Q: What does ωB97X-D3(BJ) give for an intermediate in the gas-phase exchange of ligands between ZrHCl3 and BH3 to give ZrH2Cl2 and BH2Cl (singlet state, old and new bonds both present)?
A: The separation of the boron and chlorine atoms between which the reaction forms a bond is 1.95 Å and the B-Cl Mayer bond order (bond formed by the reaction) is 0.76.